Computed values

crystal, space group, method, remark, net spin moment [μB per atom]
Cd3Pr, "Fm-3m, no. 225", r2SCAN, 4f moments left out, 0.00
SrPdP, P-6m2, r2SCAN, -, 0.00
Pd4Th3, "R-3, no. 148", r2SCAN+rVV10, -, 0.00
BeNaAs, "P63/mmc, no. 194", HSE06, -, 0.00
HgCaGe, "P63/mmc, no. 194", r2SCAN, -, 0.00
CsAs, "P-62m, no. 189", r2SCAN+rVV10, -, 0.00
FeSr2Si2O7, "P-421m, no. 113", r2SCAN, -, 0.00
Ni2LaP2, "I4/mmm, no. 139", r2SCAN, -, 0.00